Computed values

Crystal, Symmetry, Method, me* [mₑ]
Ga1 Mg1 Na1 O12 S3, R3c, r2SCAN meta-GGA, 0.53